HfZrO4 (Pc), Ga on Hf's site next to Ta on Hf's site, polar orthorhombic phase, Hf and Zr in alternate (001) planes, charge -2, atom: Ta with 7 O at 1.90 to 2.17 Å, part of the defect
functional: PBEsol ΔSCF on r²SCAN geometries
remark: such values missed their lab check, which had only other elements; the frozen core may make Ta's shifts 10 to 20% too large; less sure, as charge may have moved towards the hole
Ta 4f core-level shift with respect to Ta_Hf in the +1 charge state: -1.52 eV